Simulation summary

1. hcp Co: PBEsol (remark: doubtful) average electron speed at the Fermi level 3.460 10⁵ m/s
2. PdTiSi2 in P4/mmm, (001) biaxial strain, ε = +2%: LDA (remark: doubtful) average electron speed at the Fermi level 4.188 10⁵ m/s
3. BiIn in P-6m2, uniaxial [0001] strain of +2%, laterally clamped: rev-vdW-DF2 average electron speed at the Fermi level 9.117 10⁵ m/s
4. SnNiAg2 in P3m1: r2SCAN (remark: doubtful) average electron speed at the Fermi level 5.947 10⁵ m/s
5. L12 SnNi3: LAK average electron speed at the Fermi level 1.508 10⁵ m/s
6. SnAu3 in Fm-3m: PBEsol (remark: doubtful) average electron speed at the Fermi level 11.09 10⁵ m/s
7. AlCuRh2 in P2/m, keeping the Ni2CuAl lattice: PBEsol (remark: doubtful) average electron speed at the Fermi level 4.884 10⁵ m/s
8. PtPdCdIn in Pmmm: vdW-DF-cx (remark: doubtful) average electron speed at the Fermi level 7.834 10⁵ m/s
9. V2Cu in Fmmm, +2.4% biaxial strain in the (001) plane, other dimensions held: optB88-vdW average electron speed at the Fermi level 3.230 10⁵ m/s
10. α-Ta2C in P-3m1, (11-20) biaxial strain, ε = -1.5%: vdW-DF-C09 (remark: doubtful) average electron speed at the Fermi level 4.108 10⁵ m/s
11. NiPtIr2 in I-4m2: optB88-vdW average electron speed at the Fermi level 3.362 10⁵ m/s
12. ZrNbN2 in P-6m2, keeping the HfZrN2 lattice: r2SCAN (remark: doubtful) average electron speed at the Fermi level 4.030 10⁵ m/s